r2SCAN predicts that Ga substituting for Al at the Σ9 (221)[1-10] symmetric tilt grain boundary in fcc Al (one Ga atom per 0.48 nm² of boundary, pulled along its normal at 0 K with the lateral lattice held, 80-site bicrystal 5.6 Å across at its narrowest with boundaries 14 Å apart) (remark: not checked against measurements; the boundary with Ga gave way in part first, so it may depend much on the loading steps; too small to tell from the scatter between runs) has an ideal tensile strength change vs. pristine GB of -3.2 %.